At the r²SCAN+rVV10 level, LiLaSb2 (space group P4/nmm) shows a reflectance at 450 nm of 44 %, a reflectance at 550 nm of 37 %, a reflectance at 633 nm of 37 % and a reflectance at 650 nm of 36 %.

According to DFT (r2SCAN), Sc6RhSb2 (space group P-62m) has a reflectance at 450 nm of 39 %, a reflectance at 550 nm of 36 %, a reflectance at 633 nm of 41 % and a reflectance at 650 nm of 42 %.

At the DFT (r2SCAN) level, ZrPSe (space group Immm) shows a reflectance at 450 nm of 45 %, a reflectance at 550 nm of 39 %, a reflectance at 633 nm of 36 % and a reflectance at 650 nm of 36 %.

At the DFT (r2SCAN) level, PdCuAg4 (space group C2/m) shows a reflectance at 450 nm of 52 %, a reflectance at 550 nm of 62 %, a reflectance at 633 nm of 67 % and a reflectance at 650 nm of 68 %.

At the DFT (r2SCAN) level, Ba2Pd6GaAl (space group R-3m) shows a reflectance at 450 nm of 53 %, a reflectance at 550 nm of 52 %, a reflectance at 633 nm of 51 % and a reflectance at 650 nm of 53 %.

At the DFT (r2SCAN) level, SrYPd2P2 (space group P-3m1) shows a reflectance at 450 nm of 40 %, a reflectance at 550 nm of 45 %, a reflectance at 633 nm of 52 % and a reflectance at 650 nm of 52 %.

At the DFT (r2SCAN) level, TiTa2Ru5B2 (space group P4/mbm) shows a reflectance at 450 nm of 58 %, a reflectance at 550 nm of 57 %, a reflectance at 633 nm of 55 % and a reflectance at 650 nm of 55 %.

At the DFT (r2SCAN) level, NiP4 (space group P21/c) shows a reflectance at 450 nm of 42 %, a reflectance at 550 nm of 36 %, a reflectance at 633 nm of 35 % and a reflectance at 650 nm of 35 %.